{"formula": "Ti2Co5Al", "sg": "I41/amd", "xc": "r2SCAN", "largest atomic magnetic moment [Bohr magnetons]": 2.15, "spontaneous magnetization [T]": 0.78, "absolute DOS spin polarization at EF [%]": 17, "FM stabilisation energy against the most favourable competing order [meV per magnetic atom]": 52}
{"formula": "MgAl₆TcSi₁₆O₄₈", "sg": "P1", "xc": "r2SCAN+rVV10", "remark": "the magnetic order is undecided", "largest atomic magnetic moment [Bohr magnetons]": 1.63, "spontaneous magnetization [T]": 0.04, "FM stabilisation energy against the most favourable competing order [meV per magnetic atom]": 0.0}
{"formula": "GdSi62N", "sg": "R3m", "xc": "r2SCAN", "remark": "the magnetic order is undecided", "largest atomic magnetic moment [Bohr magnetons]": 6.93, "spontaneous magnetization [T]": 0.06, "FM stabilisation energy against the most favourable competing order [meV per magnetic atom]": 0.0}
{"formula": "Ru₄Li₅O₁₂", "sg": "P2/m", "xc": "r2SCAN", "largest atomic magnetic moment [Bohr magnetons]": 1.47, "spontaneous magnetization [T]": 0.00, "FM stabilisation energy against the most favourable competing order [meV per magnetic atom]": -54}